hexagonal InZr₃ in #194, neutral In-on-Zr antisite defect (InZr) (site 2 of 2), periodic cell with 32 atoms | HSE06 (remark: doubtful: the average over energy may be far from the value at the Fermi level itself, and can even change the other way) | D(E) averaged from about 0.4 eV below to about 0.4 eV above E_F 0.706 states/eV per atom
monoclinic Zr₃SiGe₂ in #15 | GGA-PBEsol | D(E) averaged from about 0.4 eV below to about 0.4 eV above E_F 0.357 states/eV per atom | E_mix (ref. ZrSi and ZrGe, both Cmcm) 6.446 meV/atom